HSE06-D3(BJ)//r²SCAN+rVV10 gives the etch reaction AlF3(s) + Hacnac(g) → AlF2(acnac)(g) + HF(g) (acnac = 4-iminopent-2-en-2-olate) of AlF3 bulk (space group R-3c) (remark: only r2SCAN+rVV10 has a lab check's verdict) an overall reaction energy per atom removed of 2.04 eV.
r²SCAN+rVV10 predicts that the reaction Al* + 3 F* + 2 PMe3(g) → Al vacancy + AlF3(PMe3)2(g) at a top Al atom (originally bonded to 3 O and 3 F) on fluorinated α-Al2O3(0001), with 15.3 F per nm² (1.37 nm² cell) (remark: not checked against measurements) has an overall reaction energy per atom removed of 2.53 eV.
rev-vdW-DF2//r²SCAN+rVV10 predicts that the etch reaction ZrF4(s) + 2 pyridine(g) → ZrF4(py)2(g) (py = pyridine) of ZrF4 bulk (space group C2/c) (remark: only r2SCAN+rVV10 has a lab check's verdict) has an overall reaction energy per atom removed of -0.02 eV.